First-principles data

- InAu3Sb2 [I4/mmm]: DFT (r2SCAN) calculated bandgap energy 0.00 eV